Simulation summary

Task: estimate the scalar-relativistic PBE0 result for the magnesium–chlorine neutral-atom pair in isolation (lowest-lying state found, measured from the free-atom dissociation limit) (remark: not checked against measurements).
Answer: interaction energy (0.9 Å apart) 81.01 eV, interaction energy (1 Å apart) 56.24 eV, interaction energy (1.1 Å apart) 39.28 eV, interaction energy (1.2 Å apart) 26.68 eV, interaction energy (1.3 Å apart) 17.15 eV and interaction energy (1.4 Å apart) 10.19 eV

Task: estimate the scalar-relativistic PBE0 result for an isolated pair of neutral Te and Ba atoms (lowest electronic state found, relative to the separate atoms) (remark: not checked against measurements).
Answer: interaction energy (1.4 Å apart) 78.65 eV, interaction energy (1.5 Å apart) 55.67 eV, interaction energy (1.6 Å apart) 39.19 eV, interaction energy (1.8 Å apart) 18.84 eV, interaction energy (2 Å apart) 7.778 eV and interaction energy (2.2 Å apart) 1.574 eV

Q: What does scalar-relativistic PBE0 give for the argon–bismuth neutral-atom pair in isolation (lowest-lying state found, measured from the free-atom dissociation limit) (remark: not checked against measurements; lacks spin-orbit coupling, which matters here)?
A: The interaction energy (1.6 Å apart) is 21.48 eV, the interaction energy (1.8 Å apart) is 10.68 eV, the interaction energy (2 Å apart) is 5.566 eV, the interaction energy (2.2 Å apart) is 3.171 eV, the interaction energy (2.4 Å apart) is 2.086 eV and the interaction energy (2.6 Å apart) is 1.271 eV.

Task: estimate the scalar-relativistic CCSD(T) result for an isolated pair of neutral B and Pt atoms (lowest electronic state found, relative to the separate atoms) (remark: not checked against measurements).
Answer: interaction energy (0.2 Å apart) 6189.4 eV, interaction energy (0.25 Å apart) 3800.1 eV, interaction energy (0.3 Å apart) 2493.5 eV, interaction energy (0.35 Å apart) 1690.9 eV, interaction energy (0.4 Å apart) 1175.2 eV and interaction energy (0.45 Å apart) 838.5 eV

Q: What does scalar-relativistic CCSD(T) give for the tellurium–iodine neutral-atom pair in isolation (lowest-lying state found, measured from the free-atom dissociation limit) (remark: not checked against measurements)?
A: The interaction energy (2.4 Å apart) is -1.425 eV.

Q: What does scalar-relativistic CCSD(T) give for the tellurium–thallium neutral-atom pair in isolation (lowest-lying state found, measured from the free-atom dissociation limit) (remark: not checked against measurements; lacks spin-orbit coupling, which matters here)?
A: The interaction energy (2 Å apart) is 2.902 eV, the interaction energy (2.2 Å apart) is -0.425 eV and the interaction energy (2.4 Å apart) is -1.778 eV.

Task: estimate the scalar-relativistic ωB97M-V result for the cesium–thallium neutral-atom pair in isolation (lowest-lying state found, measured from the free-atom dissociation limit) (remark: not checked against measurements).
Answer: interaction energy (0.9 Å apart) 603.0 eV, interaction energy (1 Å apart) 384.0 eV and interaction energy (1.1 Å apart) 248.4 eV

Q: What does scalar-relativistic Hartree-Fock give for the bromine–xenon neutral-atom pair in isolation (lowest-lying state found, measured from the free-atom dissociation limit) (remark: not checked against measurements)?
A: The interaction energy (2.2 Å apart) is 4.443 eV, the interaction energy (2.4 Å apart) is 2.404 eV, the interaction energy (2.6 Å apart) is 1.327 eV, the interaction energy (2.8 Å apart) is 0.744 eV and the interaction energy (3 Å apart) is 0.420 eV.

Q: What does scalar-relativistic Hartree-Fock give for an isolated pair of neutral Fe and Tl atoms (lowest electronic state found, relative to the separate atoms) (remark: not checked against measurements; lacks spin-orbit coupling, which matters here)?
A: The interaction energy (1 Å apart) is 188.1 eV, the interaction energy (1.1 Å apart) is 124.5 eV, the interaction energy (1.2 Å apart) is 84.36 eV, the interaction energy (1.3 Å apart) is 57.25 eV, the interaction energy (1.4 Å apart) is 38.72 eV and the interaction energy (1.5 Å apart) is 26.48 eV.

Q: What does scalar-relativistic CCSD(T) give for the arsenic–yttrium neutral-atom pair in isolation (lowest-lying state found, measured from the free-atom dissociation limit) (remark: not checked against measurements)?
A: The interaction energy (0.9 Å apart) is 243.6 eV, the interaction energy (1 Å apart) is 160.6 eV, the interaction energy (1.1 Å apart) is 107.1 eV, the interaction energy (1.2 Å apart) is 71.20 eV, the interaction energy (1.3 Å apart) is 47.31 eV and the interaction energy (1.5 Å apart) is 20.73 eV.

Task: estimate the scalar-relativistic MP2 result for the manganese–zirconium neutral-atom pair in isolation (lowest-lying state found, measured from the free-atom dissociation limit) (remark: not checked against measurements).
Answer: interaction energy (0.35 Å apart) 4508.6 eV, interaction energy (0.4 Å apart) 3125.4 eV, interaction energy (0.45 Å apart) 2244.1 eV, interaction energy (0.5 Å apart) 1643.1 eV, interaction energy (0.6 Å apart) 924.6 eV and interaction energy (0.7 Å apart) 526.1 eV

Task: estimate the scalar-relativistic LDA result for the cobalt–tellurium neutral-atom pair in isolation (lowest-lying state found, measured from the free-atom dissociation limit) (remark: not checked against measurements).
Answer: interaction energy (0.3 Å apart) 8696.9 eV, interaction energy (0.35 Å apart) 5861.6 eV, interaction energy (0.4 Å apart) 4095.5 eV, interaction energy (0.45 Å apart) 2943.1 eV, interaction energy (0.5 Å apart) 2105.4 eV and interaction energy (0.6 Å apart) 1122.1 eV

Q: What does scalar-relativistic PBE0 give for the antimony–iridium neutral-atom pair in isolation (lowest-lying state found, measured from the free-atom dissociation limit) (remark: not checked against measurements)?
A: The interaction energy (0.9 Å apart) is 491.2 eV and the interaction energy (1 Å apart) is 311.1 eV.

Q: What does scalar-relativistic CCSD(T) give for the phosphorus–potassium neutral-atom pair in isolation (lowest-lying state found, measured from the free-atom dissociation limit) (remark: not checked against measurements)?
A: The interaction energy (0.25 Å apart) is 3675.4 eV, the interaction energy (0.3 Å apart) is 2525.9 eV, the interaction energy (0.35 Å apart) is 1798.7 eV, the interaction energy (0.4 Å apart) is 1273.2 eV, the interaction energy (0.45 Å apart) is 925.2 eV and the interaction energy (0.5 Å apart) is 692.1 eV.

Q: What does scalar-relativistic Hartree-Fock give for an isolated pair of neutral Mn and Ta atoms (lowest electronic state found, relative to the separate atoms) (remark: not checked against measurements; lacks spin-orbit coupling, which matters here)?
A: The interaction energy (1.6 Å apart) is 10.24 eV, the interaction energy (1.8 Å apart) is 5.459 eV and the interaction energy (2 Å apart) is 2.882 eV.

Q: What does scalar-relativistic r2SCAN give for the indium–tungsten neutral-atom pair in isolation (lowest-lying state found, measured from the free-atom dissociation limit) (remark: not checked against measurements; lacks spin-orbit coupling, which matters here)?
A: The interaction energy (1.1 Å apart) is 176.2 eV, the interaction energy (1.2 Å apart) is 116.1 eV, the interaction energy (1.3 Å apart) is 77.11 eV, the interaction energy (1.4 Å apart) is 50.98 eV, the interaction energy (1.5 Å apart) is 33.67 eV and the interaction energy (1.6 Å apart) is 22.19 eV.

Task: estimate the scalar-relativistic r2SCAN result for the molybdenum–silver neutral-atom pair in isolation (lowest-lying state found, measured from the free-atom dissociation limit) (remark: not checked against measurements).
Answer: interaction energy (0.3 Å apart) 11542.9 eV, interaction energy (0.35 Å apart) 7939.1 eV, interaction energy (0.4 Å apart) 5469.7 eV, interaction energy (0.45 Å apart) 3877.5 eV, interaction energy (0.5 Å apart) 2845.5 eV and interaction energy (0.6 Å apart) 1631.4 eV

Task: estimate the scalar-relativistic ωB97M-V result for the neon–zinc neutral-atom pair in isolation (lowest-lying state found, measured from the free-atom dissociation limit) (remark: not checked against measurements).
Answer: interaction energy (1.6 Å apart) 3.533 eV, interaction energy (1.8 Å apart) 1.794 eV, interaction energy (2 Å apart) 0.962 eV, interaction energy (2.2 Å apart) 0.525 eV, interaction energy (2.4 Å apart) 0.284 eV and interaction energy (2.6 Å apart) 0.148 eV

Q: What does scalar-relativistic MP2 give for an isolated pair of neutral Kr and Rb atoms (lowest electronic state found, relative to the separate atoms) (remark: not checked against measurements)?
A: The interaction energy (1.3 Å apart) is 69.63 eV, the interaction energy (1.4 Å apart) is 51.05 eV, the interaction energy (1.5 Å apart) is 37.86 eV, the interaction energy (1.6 Å apart) is 27.92 eV, the interaction energy (1.8 Å apart) is 15.22 eV and the interaction energy (2 Å apart) is 8.197 eV.

Task: estimate the scalar-relativistic PBE0 result for the carbon–cobalt neutral-atom pair in isolation (lowest-lying state found, measured from the free-atom dissociation limit) (remark: not checked against measurements).
Answer: interaction energy (1.4 Å apart) -2.594 eV

Task: estimate the scalar-relativistic LDA result for the molybdenum–hafnium neutral-atom pair in isolation (lowest-lying state found, measured from the free-atom dissociation limit) (remark: not checked against measurements).
Answer: interaction energy (0.35 Å apart) 10109.0 eV, interaction energy (0.4 Å apart) 6918.6 eV, interaction energy (0.45 Å apart) 4845.5 eV, interaction energy (0.5 Å apart) 3405.9 eV, interaction energy (0.6 Å apart) 1778.6 eV and interaction energy (0.7 Å apart) 1003.6 eV

Task: estimate the scalar-relativistic LDA result for the aluminum–ruthenium neutral-atom pair in isolation (lowest-lying state found, measured from the free-atom dissociation limit) (remark: not checked against measurements).
Answer: interaction energy (0.2 Å apart) 10414.0 eV, interaction energy (0.25 Å apart) 6378.7 eV, interaction energy (0.3 Å apart) 4168.2 eV, interaction energy (0.35 Å apart) 2884.0 eV, interaction energy (0.4 Å apart) 2072.5 eV and interaction energy (0.45 Å apart) 1493.3 eV

Task: estimate the scalar-relativistic MP2 result for the arsenic–tellurium neutral-atom pair in isolation (lowest-lying state found, measured from the free-atom dissociation limit) (remark: not checked against measurements).
Answer: interaction energy (0.8 Å apart) 512.3 eV, interaction energy (0.9 Å apart) 312.8 eV, interaction energy (1 Å apart) 195.4 eV, interaction energy (1.1 Å apart) 125.6 eV, interaction energy (1.2 Å apart) 82.31 eV and interaction energy (1.3 Å apart) 54.26 eV

Q: What does scalar-relativistic PBE0 give for the magnesium–manganese neutral-atom pair in isolation (lowest-lying state found, measured from the free-atom dissociation limit) (remark: not checked against measurements)?
A: The interaction energy (1 Å apart) is 61.87 eV, the interaction energy (1.1 Å apart) is 39.99 eV, the interaction energy (1.2 Å apart) is 26.61 eV, the interaction energy (1.3 Å apart) is 18.24 eV, the interaction energy (1.4 Å apart) is 12.85 eV and the interaction energy (1.5 Å apart) is 9.350 eV.

Q: What does scalar-relativistic ωB97M-V give for the niobium–iodine neutral-atom pair in isolation (lowest-lying state found, measured from the free-atom dissociation limit) (remark: not checked against measurements)?
A: The interaction energy (2.4 Å apart) is -2.888 eV.

Task: estimate the scalar-relativistic r2SCAN result for the xenon–lanthanum neutral-atom pair in isolation (lowest-lying state found, measured from the free-atom dissociation limit) (remark: not checked against measurements).
Answer: interaction energy (0.8 Å apart) 804.0 eV, interaction energy (0.9 Å apart) 520.3 eV, interaction energy (1 Å apart) 346.1 eV and interaction energy (1.1 Å apart) 239.5 eV

Task: estimate the scalar-relativistic ωB97M-V result for an isolated pair of neutral Ne and Rh atoms (lowest electronic state found, relative to the separate atoms) (remark: not checked against measurements).
Answer: interaction energy (1.8 Å apart) 1.710 eV, interaction energy (2 Å apart) 0.654 eV, interaction energy (2.2 Å apart) 0.249 eV, interaction energy (2.4 Å apart) 0.140 eV, interaction energy (2.6 Å apart) 0.103 eV and interaction energy (2.8 Å apart) 0.002 eV

Task: estimate the scalar-relativistic r2SCAN result for the hydrogen–indium neutral-atom pair in isolation (lowest-lying state found, measured from the free-atom dissociation limit) (remark: not checked against measurements).
Answer: interaction energy (1.2 Å apart) 1.752 eV, interaction energy (1.3 Å apart) -0.030 eV and interaction energy (1.4 Å apart) -1.188 eV

Q: What does scalar-relativistic MP2 give for the sulfur–potassium neutral-atom pair in isolation (lowest-lying state found, measured from the free-atom dissociation limit) (remark: not checked against measurements)?
A: The interaction energy (0.15 Å apart) is 10694.9 eV, the interaction energy (0.2 Å apart) is 6137.8 eV, the interaction energy (0.25 Å apart) is 3897.0 eV, the interaction energy (0.3 Å apart) is 2695.8 eV, the interaction energy (0.35 Å apart) is 1878.2 eV and the interaction energy (0.4 Å apart) is 1329.9 eV.

Q: What does scalar-relativistic ωB97M-V give for the argon–zinc neutral-atom pair in isolation (lowest-lying state found, measured from the free-atom dissociation limit) (remark: not checked against measurements)?
A: The interaction energy (0.2 Å apart) is 10134.7 eV, the interaction energy (0.25 Å apart) is 6265.1 eV, the interaction energy (0.3 Å apart) is 4032.3 eV, the interaction energy (0.35 Å apart) is 2720.0 eV, the interaction energy (0.4 Å apart) is 1920.7 eV and the interaction energy (0.45 Å apart) is 1407.1 eV.

Q: What does scalar-relativistic r2SCAN give for an isolated pair of neutral Y and Zr atoms (lowest electronic state found, relative to the separate atoms) (remark: not checked against measurements; r2SCAN's free Zr atom has a configuration that isn't the lowest in CCSD(T))?
A: The interaction energy (1.1 Å apart) is 130.8 eV, the interaction energy (1.2 Å apart) is 84.57 eV, the interaction energy (1.3 Å apart) is 54.94 eV, the interaction energy (1.4 Å apart) is 35.53 eV, the interaction energy (1.5 Å apart) is 22.48 eV and the interaction energy (1.6 Å apart) is 13.82 eV.

Task: estimate the scalar-relativistic Hartree-Fock result for the calcium–cobalt neutral-atom pair in isolation (lowest-lying state found, measured from the free-atom dissociation limit) (remark: not checked against measurements).
Answer: interaction energy (0.5 Å apart) 1025.7 eV, interaction energy (0.6 Å apart) 541.0 eV, interaction energy (0.7 Å apart) 294.2 eV, interaction energy (0.8 Å apart) 169.8 eV, interaction energy (0.9 Å apart) 103.9 eV and interaction energy (1 Å apart) 66.61 eV